DFT results

At the r²SCAN level, zinc-blende aluminum phosphide (No. 216) ((001) in-plane biaxial strain of -1.6%) shows a minimum optical phonon frequency ω_min at the Γ point (imaginary modes negative) of 447.0 cm⁻¹. At the mBJ level, Cd1 Mg2 O5 Zn2 (No. 160) shows a calculated minimum direct band gap of 2.001 eV. At the MACE-MPA-0 (machine-learned potential) level, Cu4Al3GaO8 (P-3m1) (remark: without LO-TO splitting) shows a highest Γ-point phonon frequency of 747 cm⁻¹. According to GGA-PBE, Al1 Cu2 Ga1 Te4 (No. 82) (uniaxial strain ε = +2.4% along [100]) has an effective mass of electrons of 0.06 m_0. According to GGA-PBEsol, LaAgO2 (R-3m) (at 5 GPa) (remark: doubtful) has a ne − no of -0.099. At the DFT-LDA level, Al1 Au5 (No. 155) shows a D(E) averaged from about 0.2 eV below to about 0.2 eV above EF of 0.330 states/eV per atom. At the PBE+D3(BJ) level, 3R-molybdenum diselenide (No. 160) ((0001) in-plane biaxial strain of -0.75%) shows an effective mass of electrons of 0.52 m_0. Experimentally, MoSe2 (P63/mmc) has an electron mass of 0.8 m_e (monolayer). According to PET-OMat-S (machine-learned potential), C1 N1 Nb1 Ta1 (No. 186) ((0001) in-plane biaxial strain of +0.8%) has a V/N of 11.5 Å³/atom.